## LuAuOS (Cmme)
r2SCAN meta-GGA results
energy of formation: -2.08 eV per atom